Simulation summary

formula; symmetry; functional; result
Ba₂AuHfTe₅; Cmc2₁, No. 36; r2SCAN+rVV10; ΔH_f -1.2 eV per atom
ordered AgInTe₁.₅S₀.₅; C2, No. 5; r2SCAN+SOC; "spin-orbit split-off energy 0.48 eV; magnitude of the valence-band spin splitting 9 meV; spin-splitting parameter α of the valence band 0.52 eV Å; CB spin splitting 8 meV; conduction-band spin-splitting constant α 0.74 eV Å"
KRh2O4; Pm; r²SCAN; ΔH_f -1.2 eV per atom
Zr2IrAs; P21/m; r²SCAN; "As 4p orbital occupancy per atom 3.8; barycentre of the filled part of the As 4p band referenced to the Fermi energy -4.08 eV"
TmNi4As2; P42/mnm; r²SCAN; ΔH_f -0.7 eV per atom
K₃Tl₂CaO₆; C2/m, No. 12; r²SCAN; electron band mass 1.30 m_0
Mn₅O₈; R-3m, No. 166; r2SCAN+U shifted to the HSE06 gap; "refractive index at 589 nm (E ⊥ c) 2.90; RI at 589 nm (along c) 2.35"
ReI₃; P2₁/m, No. 11; r2SCAN+rVV10; "conduction-band density-of-states effective mass 7.9 m_0; electron effective density of states (Nc) at 300 K 5.6e+20 cm^-3; energy offset of the second conduction band from the first 0.00 eV; effective mass (holes) 4.1 m_0; valence band DOS mass 3.6 m_0; valence band effective density of states N_v at 300 K 1.7e+20 cm^-3"
ordered Ba₀.₅Ca₀.₅ZnSn; P-3m1, No. 164; r²SCAN; "minimum zinc–tin bond distance d_min 2.68 Å; minimum calcium–zinc bond distance d_min 3.24 Å; minimum barium–tin bond distance d_min 3.63 Å"
TiIr₂Ga₂; Pmmn, No. 59; r²SCAN; "electric field gradient (EFG) V_zz at titanium nuclei 3.85 ×10²¹ V/m²; electric field gradient asymmetry η at the titanium nucleus 0.54; unsigned quadrupole coupling constant (QCC) of Ti 23.0 MHz; highest nuclear quadrupole resonance frequency of titanium 4.77 MHz"
In4Sn5; C2/m; r²SCAN; "partial DOS of In 5s states at E_F per eV and In atom 0.088; partial DOS of In 5p states at E_F per eV and In atom 0.32; partial DOS of Sn 5s states at E_F per eV and Sn atom 0.055; partial DOS of Sn 5p states at E_F per eV and Sn atom 0.34"
UFeGa5; P4/mmm; r²SCAN; "shear modulus μ 65.4 GPa; Young's modulus (Y) 159 GPa; ν 0.22; density 8.65 g/cm3; bulk modulus (K) 93.9 GPa; universal anisotropy factor A_U 0.09"
Na3LuF7; Cm; r²SCAN; "minimum lutetium–fluorine bond distance d_min 2.12 Å; minimum sodium–fluorine bond distance d_min 2.24 Å"
Cr3FeRh4; I4/mmm; r²SCAN; "avg. Bader vol. (Cr) 10.3 Å^3; avg. Bader vol. (Fe) 10.7 Å^3; avg. Bader vol. (Rh) 16.4 Å^3"
C₁₇H₁₇NO; P2₁, No. 4; r2SCAN+rVV10; "C 2p orbital occupancy per atom 2.8; C 2p-band center vs. VBM (occupied states) -4.67 eV; H 1s orbital occupancy per atom 0.7; H 1s-band center vs. VBM (occupied states) -5.54 eV; O 2p orbital occupancy per atom 4.7; O 2p-band center vs. VBM (occupied states) -2.83 eV"
CaCoN₃; C2/m, No. 12; HSE; theoretical band gap 1.6 eV